Simulation summary

tetragonal PbVO₃, nitrogen at the oxygen position (1-fold site), 8.33% N doping by LDA => density of states N(E) averaged over approximately EF ± 0.4 eV 0.387 states/eV per atom, DOS spin polarization near EF 69.28 %, total spin magnetic moment of the cell 2.793 μB, maximum local spin moment 0.999 μB
Ta₄FeP in P4/mcc, tetragonal, zinc at the iron position, sublattice concentration 1/4 by r²SCAN => density of states N(E) averaged over approximately EF ± 0.4 eV 0.735 states/eV per atom
LaScGa2 in P4/mmm by LDA => density of states N(E) averaged over approximately EF ± 0.4 eV 0.608 states/eV per atom
WAl5 in P6322 by r²SCAN => density of states N(E) averaged over approximately EF ± 0.4 eV 0.188 states/eV per atom
G-phase MnAl₁₂, indium at the aluminum position, sublattice concentration 1/24 by LDA => density of states N(E) averaged over approximately EF ± 0.4 eV 0.315 states/eV per atom
NbTiS2Se2 in C2/m by r²SCAN+rVV10 => density of states N(E) averaged over approximately EF ± 0.4 eV 0.449 states/eV per atom
Hf2Fe3Sn in P63/mmc by MS-B86bl => density of states N(E) averaged over approximately EF ± 0.4 eV 0.536 states/eV per atom, DOS spin polarization near EF -9.41 %, maximum local spin moment 1.800 μB
Mg₄AuZn₃ in R-3m, rhombohedral, palladium at the gold position, sublattice concentration 1/4 by vdW-DF2 => density of states N(E) averaged over approximately EF ± 0.4 eV 0.335 states/eV per atom
Ti2CuSn in P4/mmm, neutral Ti-on-Sn antisite, 32-atom cell by r²SCAN+SOC => density of states N(E) averaged over approximately EF ± 0.4 eV 1.020 states/eV per atom
Co₇P₄ in P-6m2, hexagonal by HSE => density of states N(E) averaged over approximately EF ± 0.4 eV 0.203 states/eV per atom, DOS spin polarization near EF 9.98 %, maximum local spin moment 1.517 μB
TiMoC in I4₁md, tetragonal, tungsten at the molybdenum position, sublattice concentration 1/10 by MN15-L => density of states N(E) averaged over approximately EF ± 0.4 eV 0.599 states/eV per atom
NbWPd₂Si₂ in P2₁/m, monoclinic, platinum at the palladium position (site 1 of 2), sublattice concentration 1/8 by MS-PBEl => density of states N(E) averaged over approximately EF ± 0.4 eV 0.478 states/eV per atom